Calculated properties

Task: estimate the one-shot HSE06 on r²SCAN+rVV10 orbitals and geometries result for a slab model of the orthorhombic Pca21 Hf0.5Zr0.5O2 (111) surface (free-standing, 10 cation layers) (adsorbed OH⁻/H⁺ pairs at 1 per 45 Å² (anion on the positive face, cation on the negative), alternately stacked Hf and Zr planes, polar direction parallel to c) (remark: not checked against measurements).
Answer: specific surface energy (mean of both faces, relative to the crystal and free H2O at 0 K) 0.95 J/m2, energy measured from the monoclinic (P21/c) bulk and a reservoir of free H2O at 0 K 200.9 meV per cation, bulk energy of the parent phase with respect to monoclinic P21/c bulk 66.1 meV per cation and H2O adsorption energy per pair of charges placed on the faces, relative to the clean slab (negative if exothermic) -2.695 eV